YScIn2Al2N6 [C2, no. 5] by PET-OMAD-S (machine-learned potential) (remark: doubtful: the cell and its end members may not have kept one structure) => ScInAlN3–YInAlN3 mixing energy (Imm2 endmembers as reference) 4.367 meV/atom